DFT results

formula  case  method  remark  quadrupole coupling C_Q of ⁶⁷Zn [MHz]  field-gradient asymmetry η
InGaZnO4 in the amorphous phase  Zn atom (with a share of the trapped electrons; neighbours O at 2.02, 2.04 and 2.05 Å; nearest metal In at 2.52 Å; 3.48 Å from the defect) at interstitial H (charge -1; as a hydroxyl; nearest metals Zn at 2.6 Å, Ga at 2.7 Å, In at 2.7 Å, Zn at 2.8 Å and Ga at 2.8 Å)  r2SCAN meta-GGA  such values missed their lab check; a learned potential made the glass; metals trap two of the electrons, and in HSE06 such forms are almost never as stable as charge +1  29.3  0.45